First-principles data

compound; symmetry; method; result
Pb2OSe; P21/m, No. 11; r2SCAN; net magnetization 0.00 μ_B/atom
RhTe6Cl3; R-3c, No. 167; phonons at Γ and the response to a field (r2SCAN+rVV10); "εs (AMSET input) 23.9; effective polar optical phonon energy 19 meV"